Simulation summary

CoNiSi4 (No. 123), uniaxially strained by +1.5% along [001]
functional: PBE
lattice constant a: 3.790 Å
lattice constant c: 5.446 Å
density: 4.880 g/cm³
mean distance to the nearest neighbour: 2.324 Å
shortest distance from Ni to its first shell of neighbours: 2.349 Å
longest distance from Ni to its first shell of neighbours: 2.349 Å

PbHg2Zn2S5 (No. 44)
functional: MACE-MPA-0 (machine-learned potential)
bulk modulus: 44 GPa

Ta4MnS8 (No. 194), ε_biax = +2.4% in the (0001) plane
functional: CHGNet 0.3.0 (machine-learned potential)
volume: 20 Å³ per atom

ilmenite-type manganese(II) titanate
functional: SCAN
remark: doubtful
mean electron mass: 2.71 electron masses

ScHfMn4 (F-43m)
functional: PET-OMat-S (machine-learned potential)
energy of formation: -0.2 eV per atom

C54 TiSi2 (Fddd), -1.5% uniaxial strain along [001], other dimensions held
functional: PBE
mean distance to the nearest neighbour: 2.515 Å
shortest distance from Ti to its first shell of neighbours: 2.529 Å
longest distance from Ti to its first shell of neighbours: 2.781 Å

Mn3Fe3Sn2N2 (No. 115), +1.6% (100) biaxial strain, out-of-plane dimension fixed
functional: PBE
mean distance to the nearest neighbour: 2.132 Å
shortest distance from Fe to its first shell of neighbours: 1.955 Å
longest distance from Fe to its first shell of neighbours: 1.986 Å

rhombohedral Al4C3 (R-3m)
functional: PBE
computed smallest direct gap: 2.000 eV

W3MoS6Se2 (No. 44), ε_biax = -2% in the (010) plane
functional: PBE+D3(BJ)
lattice constant a: 3.121 Å
lattice constant b: 24.84 Å
lattice constant c: 5.398 Å
density: 7.919 g/cm³
mean distance to the nearest neighbour: 2.414 Å
shortest distance from S to its first shell of neighbours: 2.388 Å

ordered Sn0.5Ge0.5O2 (No. 14), ε_biax = -0.5% in the (001) plane
functional: PBE
longest distance from Ge to its first shell of neighbours: 1.975 Å
strain normal to the (001) plane: 0.357 %

MgZn3S2Se2 (No. 156)
functional: rSCAN
hole mass (harmonic mean over directions): 0.468 m_e

Sn6SiO8 (No. 186), uniaxially strained by +0.5% along [0001]
functional: PBE
energy relative to the unstrained cell: 0.028 meV/atom
uniaxial stress, positive in tension: 0.297 GPa